Calculated properties

SiH2I adsorbed on Si-terminated TaSi2(10-12) precovered with 11.8 Si per nm², 1.53 nm² cell
functional: rev-vdW-DF2
nearest-neighbour distance from adsorbate Si to surface Si: 2.34 Å
Si–H bond length in the adsorbate: 1.49 Å
Si–I bond length in the adsorbate: 2.50 Å

SiHI2 adsorbed on Si-terminated PtSi(011) (axes b < a < c) precovered with 3.8 CH3 per nm², 1.58 nm² cell
functional: rev-vdW-DF2
nearest-neighbour distance from adsorbate Si to surface Si: 2.35 Å
largest I-Si bond length inside the adsorbate: 2.52 Å
Si–H bond length in the adsorbate: 1.49 Å

SiH3SiH2SiH2 adsorbed on Si-terminated IrSi(011) (axes b < a < c) precovered with 7.6 Si per nm², periodic surface cell of 1.57 square nanometres
functional: rev-vdW-DF2
nearest-neighbour distance from adsorbate Si to surface Si: 2.35 Å
Si–H bond length in the adsorbate: 1.50 Å
intra-adsorbate Si–Si bond length: 2.36 Å

Si3H8 on Ru/Si-terminated CsCl-type RuSi(110) precovered with 7.2 Cl atoms per square nanometre, periodic surface cell of 0.97 square nanometres
functional: rev-vdW-DF2
remark: the surface itself rearranges; the layer rearranges into a higher form than its reference, and a lower one may exist; it may split as it lands
nearest-neighbour distance from adsorbate Si to surface Si: 2.41 Å
d(Si_ads–Ru_surf), shortest: 2.48 Å
d(H_ads–Ru_surf), shortest: 1.68 Å
largest Si-H bond length inside the adsorbate: 1.80 Å
maximum Si–Si bond distance in the adsorbate: 2.62 Å